Computed values

Task: estimate the HISS result for the Ag2RhMg3 (10-10) surface (P-3m1) (11.8 Å film) (remark: doubtful: it includes the strain energy of another functional's geometry).
Answer: specific surface energy 1.3 J/m2

Task: estimate the vdW-DF-C09 result for ordered Sr0.5Ca0.5MgZnGe2 (C222) (remark: doubtful: it includes the strain energy of another functional's geometry).
Answer: ΔE_mix vs. I-4m2 SrMgZnGe2 and I-4m2 CaMgZnGe2 3.077 meV atom⁻¹

Q: What does PBEsol give for a neutral vacancy on the Ga sublattice (12-fold site) in Ga5FeU (P4/mmm) (28-atom cell)?
A: The electronic density of states near the Fermi level (within about 0.4 eV) is 1.072 states/eV per atom, the spin polarisation near the Fermi level is 30.33 %, the total magnetization of the cell is 5.662 μB and the max. atomic spin moment m_s is 1.501 μB.

Q: What does revTPSS give for Fe substituting for Si in α-quartz SiO2 (P3221) (1 in 9)?
A: The total magnetization of the cell is 4 μB and the max. atomic spin moment m_s is 3.118 μB.

Q: What does MS-B86bl give for As substituting for Se (next to 3 W) in ReW3Se4Te4 (Imm2) (25% As)?
A: The electronic density of states near the Fermi level (within about 0.4 eV) is 0.418 states/eV per atom.

Task: estimate the BEEF-vdW result for Sn2AgRh2 (P4/mbm).
Answer: calculated band-gap energy 0.0 eV

Task: estimate the r2SCAN result for Lu2ScAlO6 (C2/m).
Answer: unit-cell parameter a 9.272 Å, b-axis length 5.365 Å and unit-cell parameter c 5.310 Å

Task: estimate the HSE06 result for the ordered AgCl0.5Br0.5 (100) surface (Fmm2) (11.2 Å film).
Answer: average nearest-neighbor distance 2.565 Å, distance between the top and bottom atomic planes of the slab 9.988 Å and shortest interatomic distance 2.454 Å

Q: What does AM05 give for Mg2InAl3O8 (C2/m)?
A: The calculated largest eigenvalue gap in the neighborhood of the Fermi level is 3.517 eV and the calculated electronic gap between occupied and empty levels is 3.517 eV.

Q: What does SCC-DFTB (tight binding) give for the 4H-Ag (10-11) surface (9.0 Å film)?
A: The electronic density of states near the Fermi level (within about 0.2 eV) is 0.360 states/eV per atom.

Task: estimate the HSE06 result for Bi substituting for Se (site 3 of 3) in NbMoSe3Te (P-3m1) (1 in 18) (remark: doubtful: it includes the strain energy of another functional's geometry).
Answer: substitution energy E_sub 2.1 eV

Q: What does HSE06 give for the Cu4Au5Ge (101) surface (P4/mmm) (12.2 Å film)?
A: The work function Φ is 4.5 eV.

Task: estimate the r2SCAN result for RbNa2SbO4 (I-42m).
Answer: effective mass of electrons 0.46 mₑ

Q: What does PBEsol give for Zn substituting for Co in Ba2CoAgN (P4/mmm) (1 in 6)?
A: The electronic density of states near the Fermi level (within about 0.4 eV) is 0.498 states/eV per atom.

Task: estimate the PBEsol result for Al5Ni2Co2Ru (Amm2).
Answer: electronic density of states near the Fermi level (within about 0.4 eV) 0.477 states/eV per atom, spin polarisation near the Fermi level 0.96 % and max. atomic spin moment m_s 0.170 μB

Task: estimate the PBEsol result for A15 Nb3Sb.
Answer: electronic density of states near the Fermi level (within about 0.4 eV) 0.720 states/eV per atom

Task: estimate the PBEsol result for Hf2MgC (R-3m).
Answer: electronic density of states near the Fermi level (within about 0.2 eV) 0.440 states/eV per atom, average v_F 3.700 10⁵ m/s, modulus of rigidity (Hill average) 41.80 GPa, VRH-averaged elastic modulus E 110.2 GPa, elastic stiffness constant C11 255.3 GPa and elastic stiffness constant C12 53.05 GPa

Q: What does LDA give for ordered WS1.5Te0.5 (C2/m)?
A: The hole eff. mass (directional harmonic avg.) is 0.747 mₑ.

Q: What does HSE06 give for the Pt3Rh2 (110) surface (I4/mmm) (5.8 Å film)?
A: The work function Φ is 5.5 eV.

Q: What does rVV10 give for a neutral vacancy on the Se sublattice in ordered In0.5Ga0.5Se0.25Te0.75 (P3m1) (32-atom cell, from the pure elements)?
A: The formation enthalpy is 2.2 eV.

Q: What does r²SCAN+D3(BJ)-ATM give for a neutral vacancy on the Si sublattice in TaZr3Si2 (Fmm2) (36-atom cell)?
A: The electronic density of states near the Fermi level (within about 0.4 eV) is 0.495 states/eV per atom.

Q: What does HSE06 give for the NbTa2TiC4 (110) surface (P4mm) (4.4 Å film) (remark: doubtful)?
A: The work function Φ is 3.3 eV.

Task: estimate the r²SCAN-L result for neutral antisite Mn on the Sb sublattice in SnMnSb2O8 (Cmmm) (24-atom cell) (remark: not the ground state).
Answer: electronic density of states near the Fermi level (within about 0.4 eV) 0.161 states/eV per atom, spin polarisation near the Fermi level 92.31 %, total magnetization of the cell 11.98 μB and max. atomic spin moment m_s 4.077 μB

Q: What does PBEsol+DMFT give for the FeV3Hf2 (10-10) surface (P63/mmc) (4.4 Å film)?
A: The largest long-lived d-shell local moment in the paramagnetic state is 0.557 μB, the largest instantaneous d-shell magnetic moment is 1.960 μB and the mass enhancement m*/m is 1.375.

Q: What does r2SCAN give for the (100) surface of Hg3Zn2Te5 (Imm2) (4.5 Å film)?
A: The valence band maximum below the vacuum level is 5.4 eV.

Q: What does PET-OMAD-S+D3(BJ) (machine-learned potential) give for Al2GaAsSb2 (I-4m2)?
A: The formation enthalpy is -0.1 eV per atom.

Q: What does r²SCAN0 give for vanadium substituting for Hf (site 1 of 2) in ordered Hf0.5Ti0.5S1.5Se0.5 (P-1) (1 in 4) (remark: doubtful: the moment doesn't fit the electron count, so bands are partly filled on this k-mesh)?
A: The calculated electronic gap between occupied and empty levels is 0.000 eV, the total magnetization of the cell is 1.5 μB and the max. atomic spin moment m_s is 1.386 μB.

Q: What does HSEsol give for Pd3SrP (C2/m)?
A: The electronic density of states near the Fermi level (within about 0.4 eV) is 0.334 states/eV per atom.

Q: What does MACE-MPA-0 (machine-learned potential) give for Sc substituting for Hf (site 2 of 2) in Hf3SrAs4 (P63/mmc) (1 in 18)?
A: The substitution energy E_sub is -0.7 eV.

Q: What does r2SCAN give for a neutral As vacancy (next to 6 Fe and 3 Ni) in FeNiAs (P31m) (27-atom cell, from the pure elements) (remark: not the ground state)?
A: The formation enthalpy is 1.2 eV.

Q: What does PET-OMAD-S (machine-learned potential) give for AlAgSc (P-62c) (remark: doubtful)?
A: The formation enthalpy is -0.4 eV per atom.

Q: What does HSE06+D3 give for ZrOTe (P4/nmm)?
A: The unit-cell parameter a is 3.625 Å, the unit-cell parameter c is 9.025 Å, the ρ_calc is 6.574 g/cm3, the average nearest-neighbor distance is 2.465 Å and the average spacing between neighboring layers is 9.025 Å.